DFT results

CdHgTe2 (11-20) surface (space group #156), 4.6 Å thick; DFT (PBEsol); ionization potential 5.4 eV
ZrOS (space group P213), (001) surface, 5.7 Å film; DFT (PBE); ionization potential 5.5 eV